Calculated properties

| Formula | System | Method | Remark | Lattice thermal conductivity at 300 K for a defect concentration of 1 × 10¹⁷ cm⁻³ [W/mK] | Lattice thermal conductivity at 300 K for a defect concentration of 1 × 10¹⁸ cm⁻³ [W/mK] | Lattice heat conductivity for 1 × 10¹⁹ defects per cubic centimeter at 300 K [W/mK] | Lattice thermal conductivity at 300 K for a defect concentration of 1 × 10²⁰ cm⁻³ [W/mK] |
|---|---|---|---|---|---|---|---|
| 4H-silicon carbide | point defect Pt$_\text{C}$, 4H phase, neutral defect at the cubic (k) C site, averaged over crystal directions | PBEsol (partly with r²SCAN force constants) + T-matrix and Boltzmann transport | the same calculation in r2SCAN missed its lab check; from a small supercell, whose images affect the defect strongly | 419 | 385 | 269 | 105 |